Calculated properties

An O atom (bonded to 3 Ga at 1.84 to 2.06 Å) in a-InGaZnO₄ (low density, 5.53 g/cc) (quenched structure 5, no defects) was studied in HSE06 on r2SCAN geometries (remark: such values missed their lab check; a learned potential made the glass), where its ¹⁷O QCC (C_Q) equals 5.00 MHz.